MACE-MPA-0 (machine-learned potential) predicts that lead(II) zirconate (PbZrO₃) (Pnma, #62) has an E_form of -2.59 eV atom⁻¹.